ordered Ge0.5Si2.5N4 in Cc by r2SCAN meta-GGA → magnetic moment 0.00 μB/atom